## MnPtCuGa (No. 216)
r2SCAN meta-GGA results
plasma frequency: 7.04 eV
rms Fermi velocity: 8.52 ×10⁵ m/s
resistivity times mean free path: 8.92 ×10⁻¹⁶ Ω m²
spin polarisation of current: 40 %

## PrNiO3 (Pnma)
r2SCAN meta-GGA results
mean spins with what they induce (Ni): 1 μB

## Fe2NiAl (No. 216)
r2SCAN meta-GGA results
plasma frequency: 5.61 eV
rms Fermi velocity: 6.69 ×10⁵ m/s
resistivity times mean free path: 12.2 ×10⁻¹⁶ Ω m²
spin polarisation of current: 97 %

## Mg2IrPd (No. 123)
r2SCAN meta-GGA results
states at the Fermi level per eV per atom of its element (Ir 5d): 0.42
states at the Fermi level per eV per atom of its element (Pd 4d): 0.097